Computed values

| Crystal | Theory | Remark | log10 of the forward rate coefficient in s⁻¹ at 200 °C | log10 of the forward rate coefficient in s⁻¹ at 300 °C | log10 of the forward rate coefficient in s⁻¹ at 400 °C | 300 °C reverse rate constant per site at unit coverages, log10(k/s⁻¹) |
|---|---|---|---|---|---|---|
| loss of one Cl atom from adsorbed BCl₂ to the Mo(110) surface, leaving BCl* and Cl* | harmonic transition-state theory on rev-vdW-DF2 | this method missed its lab check on barriers | 12.3 | 12.4 | 12.4 | 2.0 |